Simulation summary

Task: estimate the GGA-PBE result for orthorhombic SrBaSi2 [Pmmn, #59].
Answer: volume 29.6 Å³ per atom

Q: What does r2SCAN+rVV10 give for tetragonal La4O4ICl3 [P4mm, #99]?
A: The density is 5.62 g/cm³, the energy above competing phases is 12 meV/atom and the cohesive energy is 6.26 eV/atom.

Q: What does HSE06 give for defect chalcopyrite Al2HgSe4?
A: The theoretical band gap is 2.46 eV.

Task: estimate the r²SCAN result for orthorhombic SiS2 [I2_12_12_1, #24].
Answer: density 2.37 g/cm³, energy above competing phases 62 meV/atom and cohesive energy 4.22 eV/atom
In the lab, SiS2 (Ibam) shows a cohesive energy of 4.21 eV per atom (heats of formation). In the lab, SiS2 (orthorhombic, Ibam) shows a density of 2.02 g/cm³.